{"compound": "cubic ZnTe", "space_group": "F-43m", "method": "r²SCAN + 3- and 4-phonon and isotope scattering", "remark": "not checked against measurements", "⟨τph⁻¹⟩ (0.5 THz, 300 K) [ns⁻¹]": 3.4, "⟨τph⁻¹⟩ (1 THz, 300 K) [ns⁻¹]": 6.7, "⟨τph⁻¹⟩ (1.5 THz, 300 K) [ns⁻¹]": 49, "⟨τph⁻¹⟩ (2 THz, 300 K) [ns⁻¹]": 67}
{"compound": "β-Si3N4", "space_group": "P6_3/m", "method": "r²SCAN + 3- and 4-phonon and isotope scattering", "remark": "not checked against measurements; this method makes the pure crystal's conductivity far too high", "⟨τph⁻¹⟩ (2 THz, 300 K) [ns⁻¹]": 6.0, "⟨τph⁻¹⟩ (3 THz, 300 K) [ns⁻¹]": 13, "⟨τph⁻¹⟩ (4 THz, 300 K) [ns⁻¹]": 17, "⟨τph⁻¹⟩ (6 THz, 300 K) [ns⁻¹]": 38, "⟨τph⁻¹⟩ (8 THz, 300 K) [ns⁻¹]": 52, "⟨τph⁻¹⟩ (12 THz, 300 K) [ns⁻¹]": 86}
{"compound": "rocksalt MgO", "method": "HSE06 (partly with r²SCAN force constants) + 3- and 4-phonon and isotope scattering", "remark": "not checked against measurements", "⟨τph⁻¹⟩ (2 THz, 300 K) [ns⁻¹]": 54, "⟨τph⁻¹⟩ (3 THz, 300 K) [ns⁻¹]": 140, "⟨τph⁻¹⟩ (4 THz, 300 K) [ns⁻¹]": 300, "⟨τph⁻¹⟩ (6 THz, 300 K) [ns⁻¹]": 330, "⟨τph⁻¹⟩ (8 THz, 300 K) [ns⁻¹]": 370, "⟨τph⁻¹⟩ (12 THz, 300 K) [ns⁻¹]": 540}
{"compound": "rutile GeO2", "space_group": "P4_2/mnm", "method": "r²SCAN + 3- and 4-phonon and isotope scattering", "remark": "not checked against measurements", "⟨τph⁻¹⟩ (1.5 THz, 300 K) [ns⁻¹]": 12, "⟨τph⁻¹⟩ (2 THz, 300 K) [ns⁻¹]": 23, "⟨τph⁻¹⟩ (3 THz, 300 K) [ns⁻¹]": 47, "⟨τph⁻¹⟩ (4 THz, 300 K) [ns⁻¹]": 78, "⟨τph⁻¹⟩ (6 THz, 300 K) [ns⁻¹]": 200, "⟨τph⁻¹⟩ (8 THz, 300 K) [ns⁻¹]": 260}
{"compound": "cubic InAs", "space_group": "F-43m", "method": "r²SCAN + 3- and 4-phonon and isotope scattering", "remark": "not checked against measurements; the host's gap nearly or wholly closes in this functional", "⟨τph⁻¹⟩ (0.5 THz, 300 K) [ns⁻¹]": 2.7, "⟨τph⁻¹⟩ (1 THz, 300 K) [ns⁻¹]": 5.0, "⟨τph⁻¹⟩ (1.5 THz, 300 K) [ns⁻¹]": 29, "⟨τph⁻¹⟩ (2 THz, 300 K) [ns⁻¹]": 100}